Within r²SCAN, monoclinic ordered TcAlGe0.5Si0.5 (space group Pc) is found to have an energy relative to the most stable decomposition products of 37 meV/atom.
tetragonal Ni2RhPt2 intermetallic (space group I4mm) was studied in r²SCAN, where its energy relative to the most stable decomposition products equals 24 meV/atom and its N(EF) equals 0.95 per eV per atom.